InSb:Sn (F-43m, N_Sn = 2.3×10²⁰ cm⁻³, 1.56% of In sites), neutral dopants in a periodic supercell, lattice constants fixed at the undoped r2SCAN+rVV10 values, without SOC by LAK on r2SCAN geometries (remark: not checked against measurements) -> ratio of free-electron concentration to dopant concentration 1
polar orthorhombic (Pca21) Hf$_{0.5}$Zr$_{0.5}$O$_2$ with Sc on 3.12% of the cation sites and F on 1.56% of the anion sites, 0 GPa, one Zr$_{16}$Hf$_{15}$ScO$_{63}$F quasirandom supercell, spatially uniform +P to −P switching, tetragonal pathway by LDA (remark: not checked against measurements) -> polarization switching barrier 57.8 meV per formula unit, relative energy of the reversed state (initial state = 0, dopants not redistributed) 4.5 meV per formula unit, spontaneous polarisation along c, taken as half the switched charge 55.2 μC/cm2